First-principles data

| Compound | Space group | Method | Paramagnet's gap by DMFT [eV] | Mass enhancement by DMFT | Electronic heat capacity coefficient γ by DMFT, per formula unit [mJ/(mol K²)] | Largest instantaneous local moment along one axis by DMFT [μB] | Paramagnet's largest lasting local moment along one axis by DMFT [μB] |
|---|---|---|---|---|---|---|---|
| hexagonal Co3Ni | P6_3/mmc | PBEsol+DMFT at 600 K with a fixed double counting, paramagnetic | 0.0 | 2.32 | 87.8 | 1.64 | 0.87 |